Calculated properties

Task: estimate the r2SCAN meta-GGA result for La3Mg2Al in P-3m1.
Answer: mean Bader basin volume (La) 29.9 Å³, mean Bader basin volume (Mg) 26.0 Å³ and mean Bader basin volume (Al) 38.0 Å³